Simulation summary

a free-standing (001) film of 6 cation layers cut from polar orthorhombic (Pca21) Hf0.5Zr0.5O2, polar axis c, Hf and Zr in alternate planes, at -1.5% biaxial strain, bare, faces named by its polarization as cut by one-shot HSE06 on r2SCAN+rVV10 orbitals and geometries (remark: not checked against measurements; the film left that phase as it relaxed, and what it became depends on the search) → surface excess energy per unit area, averaged over both sides and referenced to the equally strained crystal 1.260 J/m², ΔE vs. unstrained bulk m-phase (P21/c) 425.2 meV per cation
Pca2_1 HfO₂ (111) slab in vacuum (2 cation layers), polar axis ∥ c, 1×2 cell (90 Å²), 1 O²⁻ per cell adsorbed on the (+) face and as many removed from the (−) face, signs from as-cut P by one-shot HSE06 on r2SCAN+rVV10 orbitals and geometries (remark: not checked against measurements; the film left that phase as it relaxed, and what it became depends on the search) → surface excess energy per unit area relative to the parent crystal, averaged over both sides 1.187 J/m², energy with respect to the bulk monoclinic (P21/c) phase 903.9 meV per cation, surface charge-pair formation energy E_f with respect to the clean film (per pair, negative when favoured) -0.472 eV
Pca2_1 ZrO₂ (011) slab in vacuum (8 cation layers), polar c axis, coverage of 4 H₂O per 38 Å² on each face by r2SCAN+rVV10 (remark: not checked against measurements; includes the effect of the field from its faces' net charge) → slab energy in excess of the bulk crystal and free H₂O at 0 K, divided by the total area of both surfaces -0.324 J/m², E_form from bulk monoclinic P21/c and free molecular H₂O at 0 K -60.9 meV per cation